First-principles data

crystal; space group; method; average net Bader charge per Cr atom [e]; average net Bader charge per Pd atom [e]; average net Bader charge per Cu atom [e]
CrPd6Cu; P4/mmm; r²SCAN; 1.05; -0.22; 0.29